DFT results

crystal  symmetry  functional  remark  TaCo₂Ga–NbCo₂Ga mixing energy (Fm3̄m endmembers as reference) [meV/atom]
ordered Ta₀.₂₅Nb₀.₇₅Co₂Ga  Pm3̄m  WC  doubtful: it includes the strain energy of another functional's geometry  -0.361
ordered Ta₀.₅Nb₀.₅Co₂Ga  P4/mmm  WC  doubtful: it includes the strain energy of another functional's geometry  -0.506